DFT results

With r2SCAN, we obtain for the (100) surface of CdSb2 [Pna21] a specific surface energy of 0.26 J/m^2.
With r2SCAN, we obtain for the (20-21) hexagonal intermetallic Zr₂V₃Al surface [P6₃/mmc] a specific surface energy of 1.95 J/m^2.
With r2SCAN, we obtain for the (105) surface of tetragonal cesium zinc antimonide (CsZn₂Sb₂) [I4/mmm] a specific surface energy of 0.33 J/m^2.
Calculations on the (201) surface of VB4 [Pnnm] with r2SCAN yield a specific surface energy of 2.82 J/m^2.
Calculations on the (10-10) surface of hexagonal titanium gallium nitride (Ti₂GaN) [P6₃/mmc] with PBEsol yield a specific surface energy of 1.90 J/m^2.
Calculations on the (210) tetragonal intermetallic NiCd surface [P4/mmm] (spin-paired calculation) with r2SCAN yield a specific surface energy of 1.33 J/m^2.
Calculations on the (02-21) rhombohedral Cs3 Ge3 Hf3 O16 Sb1 surface [R3m] with r2SCAN yield a specific surface energy of 0.81 J/m^2.
With r2SCAN, we obtain for the (112) tetragonal intermetallic ZrCr₂ surface [I4₁/amd] a specific surface energy of 1.93 J/m^2.
Calculations on the (132) surface of tetragonal palladium gold oxide (Pd₇Au₂O₁₀) [I4₁] with r2SCAN yield a specific surface energy of 1.11 J/m^2.
With r2SCAN, we obtain for the (10-17) surface of NaTa3Ir3CuSnGeSb2 [R3m] (remark: may be polar) a specific surface energy of 1.75 J/m^2.
With r2SCAN, we obtain for the (11-1) surface of SmAcBe2O5 [C2] a specific surface energy of 1.19 J/m^2.
Calculations on the (110) surface of Hf4IrPt3Sn4 [P-43m] with r2SCAN yield a specific surface energy of 1.87 J/m^2.